Cu7Mn [I4/mmm], at the lattice parameters of MnPt7 by DFT-PBEsol -> density of states within about 0.4 eV of the Fermi level 0.447 states/eV per atom, largest spin moment on one atom 3.953 μB
CrFeP2Sr [I-4m2] by DFT-PBEsol -> transverse speed of sound in a polycrystal 2.992 km/s, elastic Debye temperature 389.1 K